P2Te3 [C2/m] / LDA / computed band gap 0.00 eV
C6N12O16 [P21/c], 3 GPa / LDA / computed band gap 2.53 eV